Calculated properties

Formula, System, Method, Remark, Result
"amorphous Si3N4 film surface with NH2 and NH site densities of 4.3 and 4.3 nm⁻², respectively", "reaction N-H* + Mo(NMe2)4 → N-Mo(NMe2)3* + HNMe2 (Mo(NMe2)4 = tetrakis(dimethylamido)molybdenum) at a full inhibitor layer of acetylacetone (enol) (bound by Hacac + NH2* → C5H7O2* + NH3; 3.4 per nm²), less one molecule per cell,, 1.16 nm² supercell, gas pressure 10 Pa", transition-state theory on optB88-vdW//r²SCAN+rVV10, not checked against measurements; its edge-sharing tetrahedra may be unusually reactive; one patch of a glass that a learned potential made; the slab has a lower form; with estimated vibrations, Arrhenius activation energy of the reaction from the adsorbed state (250 °C) 3.70 eV; log10 of the rate constant of the reaction from the adsorbed state in s⁻¹ (250 °C) -22.5; log10 of the reaction probability per collision (250 °C) -30.5
the gas-phase reaction BiH2(OSiMe3) → BiH + SiMe3(OH), -, r²SCAN-D4//PBE0-D3(BJ), not checked against measurements; spin-orbit coupling is treated only roughly, reaction enthalpy at 298 K 10.2 kJ/mol